First-principles data

Task: estimate the DFT (PBEsol) result for the point defect Pt$_{Ag}$ in MgAg$_{2}$In (space group Fm$\bar{3}$m) (1 in 16).
Answer: ΔE$_{sub}$ -1.21 eV

Q: What does r2SCAN+D3(BJ) give for Bi substituting for Te (site 2 of 2) in Ga8Te2Se5S (space group P1) (1 in 4)?
A: The ΔE$_{sub}$ is 1.33 eV.

Q: What does hybrid DFT (HSE06) give for the point defect C$_{N}$ in ordered Sr$_{2}$NBr$_{0.5}$I$_{0.5}$ (space group R$\bar{3}$m) (1 in 8) (remark: doubtful: it includes the strain energy of another functional's geometry)?
A: The ΔE$_{sub}$ is 3.57 eV.

Q: What does optPBE-vdW give for the point defect Rh$_{Ag}$ in Ti$_{2}$Ag (space group I4/mmm) (1 in 9)?
A: The ΔE$_{sub}$ is -1.15 eV.

Q: What does DFT (LDA) give for the point defect Au$_{In}$ in corundum-type In$_{2}$S$_{3}$ (1 in 12) (remark: doubtful: it includes the strain energy of another functional's geometry)?
A: The ΔE$_{sub}$ is 2.37 eV.

Q: What does rVV10 give for Ge substituting for As in AsP (space group P21/m) (1 in 16)?
A: The ΔE$_{sub}$ is 0.08 eV.

Q: What does DFT (PBEsol) give for Gd substituting for Ti in BaTiO3 (space group Amm2) (1 in 8)?
A: The ΔE$_{sub}$ is 2.44 eV.

Task: estimate the optB88-vdW result for the point defect As$_{N}$ (next to 1 Al, 1 Ge and 2 Mg) in MgAl$_{2}$GeN$_{4}$ (space group Pm) (1 in 16) (remark: doubtful: it includes the strain energy of another functional's geometry).
Answer: ΔE$_{sub}$ 4.93 eV

Task: estimate the DFT (r2SCAN) result for the point defect In$_{Tl}$ (next to 2 At and 4 Br) in Tl$_{4}$Br$_{3}$At (space group Cmmm) (1 in 16).
Answer: ΔE$_{sub}$ 0.50 eV

Q: What does hybrid DFT (HSE06) give for Fe substituting for Pt (next to 3 Hf, 1 In and 8 Pt) in HfPt4In (space group P21/m) (1 in 16) (remark: doubtful: it includes the strain energy of another functional's geometry)?
A: The ΔE$_{sub}$ is 0.67 eV.

Task: estimate the DFT (PBEsol) result for Bi substituting for Mg in MgMoN2 (space group P63/mmc) (1 in 8).
Answer: ΔE$_{sub}$ 7.75 eV

Task: estimate the DFT (PBEsol) result for the point defect Pb$_{In}$ in Zr$_{5}$In$_{2}$Sn (space group I4/mcm) (1 in 8).
Answer: ΔE$_{sub}$ -0.12 eV

Q: What does DFT (r2SCAN) give for the point defect Cu$_{Ru}$ in RuNi$_{7}$ (space group Fm$\bar{3}$m) (1 in 4)?
A: The ΔE$_{sub}$ is -0.59 eV.

Task: estimate the AM05 result for the point defect Pt$_{Pd}$ (10-fold site) in ordered PdGe$_{0.5}$Si$_{0.5}$ (space group P4mm) (1 in 16) (remark: doubtful: it includes the strain energy of another functional's geometry).
Answer: ΔE$_{sub}$ -0.01 eV

Q: What does optPBE-vdW give for the point defect C$_{Si}$ in Ni$_{2}$SiO$_{4}$ (space group Fd$\bar{3}$m) (1 in 4) (remark: doubtful: it includes the strain energy of another functional's geometry)?
A: The ΔE$_{sub}$ is 6.51 eV.

Task: estimate the hybrid DFT (HSE06) result for the point defect Ru$_{Fe}$ in α-FeSi$_{2}$ (1 in 8).
Answer: ΔE$_{sub}$ -1.21 eV

Task: estimate the DFT (r2SCAN) result for the point defect Ga$_{In}$ in ZrRhNiIn (space group F$\bar{4}$3m) (1 in 8).
Answer: ΔE$_{sub}$ -0.27 eV

Q: What does DFT (PBEsol) give for the point defect Cl$_{O}$ in LiBi$_{3}$O$_{4}$At$_{2}$ (space group C2) (1 in 12) (remark: doubtful)?
A: The ΔE$_{sub}$ is 2.40 eV.

Task: estimate the DFT (LDA) result for the point defect Ca$_{Cd}$ in chalcopyrite CdGeP$_{2}$ (space group I$\bar{4}$2d) (1 in 8) (remark: doubtful: it includes the strain energy of another functional's geometry).
Answer: ΔE$_{sub}$ -0.96 eV

Q: What does DFT (PBEsol) give for the point defect Cd$_{In}$ (next to 4 As) in In$_{4}$AlN$_{2}$As$_{3}$ (space group Cm) (1 in 12)?
A: The ΔE$_{sub}$ is 0.35 eV.

Task: estimate the DFT (r2SCAN) result for the point defect Cr$_{Ge}$ in thortveitite-type Sc$_{2}$Ge$_{2}$O$_{7}$ (1 in 6).
Answer: ΔE$_{sub}$ -0.62 eV

Task: estimate the MACE-MPA-0 (machine-learned potential) result for the point defect Cd$_{Li}$ (site 2 of 2) in CsLi$_{2}$YBr$_{6}$ (space group P1) (1 in 6).
Answer: ΔE$_{sub}$ 2.67 eV

Q: What does BEEF-vdW give for Re substituting for Zn in ilmenite-type ZnSnO3 (space group R-3) (1 in 8) (remark: doubtful: it includes the strain energy of another functional's geometry)?
A: The ΔE$_{sub}$ is 3.09 eV.

Q: What does DFT (LDA) give for the point defect Sn$_{As}$ in Ba$_{2}$As (space group I4/mmm) (1 in 10) (remark: doubtful: it includes the strain energy of another functional's geometry)?
A: The ΔE$_{sub}$ is 1.22 eV.

Q: What does DFT (r2SCAN) give for the point defect Zr$_{Hf}$ (site 3 of 4) in ordered HfTa$_{0.25}$Nb$_{0.75}$N$_{2}$ (space group Pm) (1 in 8)?
A: The ΔE$_{sub}$ is -0.05 eV.

Q: What does vdW-DF3-opt1 give for the point defect Sn$_{Ti}$ in TiS$_{2}$ (space group I4$_{1}$/amd) (1 in 8) (remark: doubtful: it includes the strain energy of another functional's geometry)?
A: The ΔE$_{sub}$ is 3.51 eV.

Q: What does hybrid DFT (HSE06) give for Ag substituting for Au (5-fold site) in Ba2Au3CuAs4 (space group C222) (1 in 9)?
A: The ΔE$_{sub}$ is 0.31 eV.

Task: estimate the DFT (LDA) result for S substituting for O in Rb2PdN2O4Cl2 (space group Cmce) (1 in 16) (remark: doubtful: it includes the strain energy of another functional's geometry).
Answer: ΔE$_{sub}$ 2.10 eV

Task: estimate the DFT (r2SCAN) result for the point defect Ni$_{Co}$ (site 3 of 3) in Mn$_{2}$Fe$_{9}$Co$_{5}$ (space group P4/mmm) (1 in 10) (remark: doubtful: it includes the strain energy of another functional's geometry).
Answer: ΔE$_{sub}$ 0.30 eV

Q: What does PBEsol+SOC give for the point defect Ca$_{Y}$ (17-fold site) in YSi$_{3}$ (space group I4/mmm) (1 in 8) (remark: doubtful)?
A: The ΔE$_{sub}$ is 0.71 eV.

Q: What does PET-OMat-S+D3(BJ) (machine-learned potential) give for the point defect Te$_{Br}$ in BaH$_{5}$O$_{3}$Br (space group P4/nmm) (1 in 4)?
A: The ΔE$_{sub}$ is 3.23 eV.

Q: What does hybrid DFT (HSE06) give for the point defect Sb$_{Ta}$ in TaPd (space group P4/nmm) (1 in 16)?
A: The ΔE$_{sub}$ is 0.22 eV.